Q: What does DFT-r2SCAN give for CaInPt2Sn (#11)?
A: The formation energy is -0.81 eV/atom.

Q: What does DFT-r2SCAN give for Ag2CaGeS4 (#121)?
A: The formation energy is -0.81 eV/atom.

Q: What does DFT-r2SCAN give for barium iridate (#15)?
A: The formation energy is -1.79 eV/atom.

Task: estimate the DFT-r2SCAN result for AgFSeSn (#129).
Answer: formation energy -0.98 eV/atom